Computed values

Ga1 Sb1, Nb replacing Ga; r²SCAN+rVV10; Bader charge of the Nb atom in charge state 0: 0.96 e
stibnite Sb2S3 [Pnma], Nb on Sb's site, on the 4c site with 5 S neighbours at a mean 2.70 Å; r²SCAN+rVV10; Bader charge of the Nb atom in charge state +2: 2.02 e; Bader charge of the Nb atom in charge state +1: 1.88 e; Bader charge of the Nb atom in charge state 0: 1.69 e; Bader charge of the Nb atom in charge state -2: 1.66 e; Bader charge of the Nb atom in charge state -4: 1.65 e
zinc-blende BP [F-43m], Nb on B's site; r2SCAN; Bader charge of the Nb atom in charge state +2: 1.40 e; Bader charge of the Nb atom in charge state +1: 1.28 e; Bader charge of the Nb atom in charge state 0: 1.09 e
Mg1 Se4 Zn3 [P-43m], Nb replacing Zn, atomically ordered alloy; r2SCAN; Bader charge of the Nb atom in charge state +3: 1.80 e; Bader charge of the Nb atom in charge state +2: 1.66 e; Bader charge of the Nb atom in charge state +1: 1.47 e; Bader charge of the Nb atom in charge state 0: 1.19 e